| compound | space group | system | method | remark | result |
|---|---|---|---|---|---|
| Hf4ZrN5 | C2/m | - | LAK | - | density of states N(E) averaged over approximately E_F ± 0.4 eV 0.296 states/eV per atom |
| VRu3Zr3Si2 | P-62m | - | DFT-PBE | - | density of states N(E) averaged over approximately E_F ± 0.4 eV 0.631 states/eV per atom |
| Ni2CoSi6 | Immm | neutral carbon at an interstitial site, calculated in a cell of 36 atoms | DFT-PBEsol | - | density of states N(E) averaged over approximately E_F ± 0.4 eV 0.207 states/eV per atom |
| CoRhCu2Al8 | P422 | - | DFT-PBE | - | density of states N(E) averaged over approximately E_F ± 0.4 eV 0.451 states/eV per atom |
| AgMn3N | C222 | cobalt on the manganese site (site 2 of 2), site fraction 1/18 | DFT-PBEsol | doubtful | density of states N(E) averaged over approximately E_F ± 0.4 eV 0.789 states/eV per atom; degree of spin polarisation around E_F -4.57 %; net spin magnetic moment per cell 2.705 μ_B; largest local magnetic moment (spin contribution) 2.524 μ_B |
| ordered Ta0.5Nb0.5As0.25P0.75 | Pmm2 | silicon on the phosphorus site (next to 6 Nb), 16.7% Si doping | LAK | doubtful | density of states N(E) averaged over approximately E_F ± 0.4 eV 0.286 states/eV per atom |
| Ti2FeCo | P4/mmm | - | AM05 | - | density of states N(E) averaged over approximately E_F ± 0.4 eV 0.811 states/eV per atom; degree of spin polarisation around E_F 23.65 %; largest local magnetic moment (spin contribution) 0.703 μ_B |
| ordered Hf0.5Ti0.5C | R-3m | neutral nitrogen at an interstitial site, calculated in a cell of 28 atoms | DFT-PBEsol | - | density of states N(E) averaged over approximately E_F ± 0.4 eV 0.211 states/eV per atom |
| Mo6C5 | C2/m | - | DFT-PBEsol | - | density of states N(E) averaged over approximately E_F ± 0.4 eV 0.578 states/eV per atom; isotropic shear modulus μ (Hill approximation) 127.5 GPa; E_Hill 320.9 GPa; Hill-averaged Poisson ratio 0.258; isotropic aggregate V_P 6.709 km s⁻¹; v_t (polycrystal) 3.830 km s⁻¹ |
| rock-salt HfN | Fm-3m | Zr substituting for Hf, 6.25% Zr | DFT-r2SCAN | - | density of states N(E) averaged over approximately E_F ± 0.4 eV 0.288 states/eV per atom |
| ordered Hf0.5Zr0.5N | P-6m2 | - | DFT (LDA) | - | density of states N(E) averaged over approximately E_F ± 0.4 eV 0.255 states/eV per atom |
| C15 Bi2Cs | - | antimony on the bismuth site, site fraction 1/16 | DFT-PBE | doubtful | density of states N(E) averaged over approximately E_F ± 0.4 eV 0.373 states/eV per atom |
| MoVS4 | P-6m2 | neutral Mo-on-V antisite, 24-atom cell | DFT (LDA) | - | density of states N(E) averaged over approximately E_F ± 0.4 eV 0.326 states/eV per atom; degree of spin polarisation around E_F -3.03 %; net spin magnetic moment per cell 0.365 μ_B; largest local magnetic moment (spin contribution) 0.133 μ_B |
| ordered Hf0.5Zr0.5W2 | F-43m | - | optB88-vdW | - | density of states N(E) averaged over approximately E_F ± 0.4 eV 0.484 states/eV per atom |
| L10 HgPd | - | - | SCAN | - | density of states N(E) averaged over approximately E_F ± 0.4 eV 0.287 states/eV per atom |
| Ti2Se3Te | P3m1 | I substituting for Se (site 3 of 3), 1 in 12 | r2SCAN+rVV10 | doubtful | density of states N(E) averaged over approximately E_F ± 0.4 eV 0.449 states/eV per atom |
| hexagonal HfB2 | - | chlorine on the boron site, site fraction 1/16 | DFT-r2SCAN | - | density of states N(E) averaged over approximately E_F ± 0.4 eV 0.246 states/eV per atom |
| TiTaAl6 | P4/mmm | Sn substituting for Al (next to 8 Al, 2 Ta and 2 Ti), 1 in 24 | revTPSS | - | density of states N(E) averaged over approximately E_F ± 0.4 eV 0.280 states/eV per atom |
| VTaN | P4/nmm | neutral tantalum monovacancy, calculated in a cell of 24 atoms | DFT-PBEsol | - | density of states N(E) averaged over approximately E_F ± 0.4 eV 0.555 states/eV per atom |
| Mo3TaS8 | P-6m2 | nitrogen on the sulfur site (site 4 of 4), 12.5% N doping | r2SCAN+D3(BJ) | - | density of states N(E) averaged over approximately E_F ± 0.4 eV 0.063 states/eV per atom |
| Ag3Au3Sn2 | P-6m2 | - | DFT-r2SCAN | doubtful | density of states N(E) averaged over approximately E_F ± 0.4 eV 0.253 states/eV per atom |
| CsCl-type RuSi | Pm-3m | neutral ruthenium monovacancy, calculated in a cell of 32 atoms | DFT-r2SCAN | doubtful | density of states N(E) averaged over approximately E_F ± 0.4 eV 0.189 states/eV per atom |
| AuPt | R-3m | neutral gold self-interstitial, calculated in a cell of 32 atoms | DFT (LDA) | doubtful | density of states N(E) averaged over approximately E_F ± 0.4 eV 0.666 states/eV per atom |
| WNb4CN4 | P3m1 | neutral nitrogen monovacancy (site 3 of 4), calculated in a cell of 40 atoms | DFT-PBEsol | - | density of states N(E) averaged over approximately E_F ± 0.4 eV 0.328 states/eV per atom |
| LaYAl6 | P-6m2 | - | SCAN | - | density of states N(E) averaged over approximately E_F ± 0.4 eV 0.315 states/eV per atom |
| SnGe | P-3m1 | P substituting for Ge, 1 in 18 | r2SCAN+SOC | - | density of states N(E) averaged over approximately E_F ± 0.4 eV 0.222 states/eV per atom |
| TaZr2C2N | I4/mmm | - | DFT-r2SCAN | - | density of states N(E) averaged over approximately E_F ± 0.4 eV 0.274 states/eV per atom |
| alpha-SnO | - | indium on the tin site, 12.5% In doping | DFT (LDA) | - | density of states N(E) averaged over approximately E_F ± 0.4 eV 0.119 states/eV per atom |
| Cd3S2Se | P-3m1 | - | DFT-PBEsol | - | density of states N(E) averaged over approximately E_F ± 0.4 eV 0.228 states/eV per atom |
| Ta | Im-3m | neutral Ta interstitial, 32-atom cell | DFT-PBE | - | density of states N(E) averaged over approximately E_F ± 0.4 eV 1.063 states/eV per atom |
| SrMgCuSb2 | P3m1 | Te substituting for Sb (next to 1 Cu and 3 Mg), 1 in 12 | DFT-PBE | - | density of states N(E) averaged over approximately E_F ± 0.4 eV 0.361 states/eV per atom |
| PtIn2 | Fm-3m | - | DFT-PBE | - | density of states N(E) averaged over approximately E_F ± 0.4 eV 0.422 states/eV per atom |